Compound & System & Functional & Remark & Isotropic ¹¹⁵In HFCC [MHz] & Smallest-magnitude principal value of the ¹¹⁵In hyperfine tensor [MHz] & A_mid(¹¹⁵In) (hyperfine principal value of intermediate magnitude) [MHz] & ¹¹⁵In hyperfine interaction along the principal axis of strongest coupling [MHz] \\
\hline
low-density amorphous InGaZnO4 (4.75 g/cm³) & In atom (neighbours O at 2.05, 2.15 and 2.18 Å; nearest metal Zn at 2.98 Å; 2.11 Å from the defect) with the most spin in its sphere at an O vacancy holding one H (charge 0; as H on metal; the missing O was bonded to 2 In and 1 Zn; nearest metals In at 2.1 Å, Zn at 2.5 Å, In at 2.5 Å, Zn at 2.6 Å and Zn at 3.7 Å) & DFT (r2SCAN) & not checked against measurements; a learned potential made the glass; this method's Ga and In couplings were 30 to 70% too small in two measured radicals; the isotropic part lacks core polarization; this form is never the stable one in HSE06 & 7469 & 7371 & 7373 & 7664 \\